As₃CuNa₃ (No. 12) | r²SCAN | mean Bader charge (Na) 0.82 e | mean Bader charge (Cu) 0.07 e | mean Bader charge (As) -0.85 e